DFT results

harmonic transition-state theory on RPBE//rev-vdW-DF2 gives cyclo[CCCH2CH2CHCHCH2CH2]* + * → cyclo[CCCH2CH2CHCHCH2CH]* + H* over Ru(0001) a log10(kf/s⁻¹) at 200 °C of 9.1, a log10(kf/s⁻¹) at 300 °C of 9.8, a log10(kf/s⁻¹) at 400 °C of 10.3 and a 300 °C reverse rate constant per site at unit coverages, log10(k/s⁻¹) of 7.5.

harmonic transition-state theory on r2SCAN+rVV10//rev-vdW-DF2 predicts that cyclo[C(CHCH)CCCHCHCH](ads) + O(ads) → cyclo[C(CHC)CCCHCHCH](ads) + OH(ads) on Mo(321) (remark: the same calculation in rev-vdW-DF2 missed its lab check on barriers) has a log10 of the forward reaction rate per site in s⁻¹ at unit coverages and 200 °C of 1.9, a log10 of the forward reaction rate per site in s⁻¹ at unit coverages and 300 °C of 3.8, a log10 of the forward reaction rate per site in s⁻¹ at unit coverages and 400 °C of 5.2 and a 300 °C reverse rate constant per site at unit coverages, log10(k/s⁻¹) of 6.1.

harmonic transition-state theory on r2SCAN+rVV10//rev-vdW-DF2 predicts that H–O bond scission of OH* to H* + O* over Rh(111) (remark: the same calculation in rev-vdW-DF2 missed its lab check on barriers; the slab's lower magnetic state isn't used) has a log10(kf/s⁻¹) at 200 °C of 3.1, a log10(kf/s⁻¹) at 300 °C of 4.8, a log10(kf/s⁻¹) at 400 °C of 6.1 and a 300 °C reverse rate constant per site at unit coverages, log10(k/s⁻¹) of 1.9.

harmonic transition-state theory on RPBE//rev-vdW-DF2 predicts that the reaction SiH* → H* + Si* on Ru/Si-terminated CsCl-type RuSi(110) has a log10(kf/s⁻¹) at 200 °C of 8.6, a log10(kf/s⁻¹) at 300 °C of 9.5, a log10(kf/s⁻¹) at 400 °C of 10.1 and a 300 °C reverse rate constant per site at unit coverages, log10(k/s⁻¹) of 11.3.

harmonic transition-state theory on rev-vdW-DF2 gives SiI3CH2CHCH2* → CH2CHCH2* + SiI3* on Si-terminated CoSi2(111) (remark: this method missed its lab check on barriers) a log10(kf/s⁻¹) at 200 °C of 1.5, a log10(kf/s⁻¹) at 300 °C of 3.6, a log10(kf/s⁻¹) at 400 °C of 5.2, a 300 °C reverse rate constant per site at unit coverages, log10(k/s⁻¹) of -5.2 and a log₁₀ of the surface reaction probability per collision from the gas phase at 300 °C of -8.4.

harmonic transition-state theory on rev-vdW-DF2 predicts that the reaction TaNF* + H* → TaN* + HF* on N-terminated ε-TaN(10-11) (remark: this method missed its lab check on barriers; a reactant or product has no intact minimum) has a log10 of the forward reaction rate per site in s⁻¹ at unit coverages and 200 °C of -26.8, a log10 of the forward reaction rate per site in s⁻¹ at unit coverages and 300 °C of -19.7 and a log10 of the forward reaction rate per site in s⁻¹ at unit coverages and 400 °C of -14.7.

harmonic transition-state theory on RPBE//rev-vdW-DF2 gives dissociation of adsorbed MoOCl4 into MoCl4* and O* on Si-terminated t-MoSi2(112) (tetragonal) (remark: the surface itself rearranges; an earlier saddle may be higher; it probably has a faster way to split; only an estimate, as no saddle converged; further bonds break past the saddle) a log10(kf/s⁻¹) at 200 °C of 5.6, a log10(kf/s⁻¹) at 300 °C of 6.7, a log10(kf/s⁻¹) at 400 °C of 7.6, a 300 °C reverse rate constant per site at unit coverages, log10(k/s⁻¹) of 6.0 and a log₁₀ of the surface reaction probability per collision from the gas phase at 300 °C of 0.0.

harmonic transition-state theory on optB88-vdW//rev-vdW-DF2 predicts that the loss of one H atom from adsorbed CH3CH2C to the Ir(211) surface, leaving CH3CHC* and H* (remark: the same calculation in rev-vdW-DF2 missed its lab check on barriers) has a log10(kf/s⁻¹) at 200 °C of 7.8, a log10(kf/s⁻¹) at 300 °C of 8.7, a log10(kf/s⁻¹) at 400 °C of 9.3 and a 300 °C reverse rate constant per site at unit coverages, log10(k/s⁻¹) of 6.3.

harmonic transition-state theory on r2SCAN+rVV10//rev-vdW-DF2 gives the reaction SiHF3* → SiHF2* + F* on Ni/Si-terminated NiSi(111) (remark: the same calculation in rev-vdW-DF2 missed its lab check on barriers) a log10(kf/s⁻¹) at 200 °C of 3.6, a log10(kf/s⁻¹) at 300 °C of 5.0, a log10(kf/s⁻¹) at 400 °C of 6.0, a 300 °C reverse rate constant per site at unit coverages, log10(k/s⁻¹) of -3.5 and a log₁₀ of the surface reaction probability per collision from the gas phase at 300 °C of -7.9.

harmonic transition-state theory on rev-vdW-DF2 predicts that the reaction Cu(iPr-amd)* → Cu* + iPr-amd* on Al-terminated θ-CuAl2(001) precovered with 21.9 Cu per nm² (1.83 nm² cell, iPr-amd: N,N'-diisopropylacetamidinate) (remark: this method missed its lab check on clean surfaces' barriers; the surface itself rearranges; the layer rearranges into a lower form than its reference; the saddle has no imaginary mode on a rigid slab; counts from the reactant's rearranged layer; the layer is metastable; may be too fast, as any rise to the separated fragments isn't counted) has a log10(kf/s⁻¹) at 200 °C of 10.3, a log10(kf/s⁻¹) at 300 °C of 10.6 and a log10(kf/s⁻¹) at 400 °C of 10.9.